Computed values

Hf2PtAu in P21/m was studied in r²SCAN, where its nearest neighbours (Hf–Pt) equals 2.74 Å and its nearest neighbours (Hf–Au) equals 2.79 Å.